Calculated properties

DFT-PBEsol gives Mn3PtCo2Sb3 [P3m1] a density of 9.252 g/cc, an average nearest-neighbour interatomic distance of 2.474 Å, a length of lattice vector a of 4.135 Å, a unit-cell edge length c of 10.22 Å and an average nearest-neighbor distance at the 8-coordinate Co site of 2.497 Å. DFT-PBE gives Nb3TaC3Si [P3m1] a density of 8.639 g/cc, an average nearest-neighbour interatomic distance of 2.269 Å, a length of lattice vector a of 3.181 Å, a unit-cell edge length c of 22.98 Å and an average distance from the Ta site to its first coordination shell of 2.227 Å.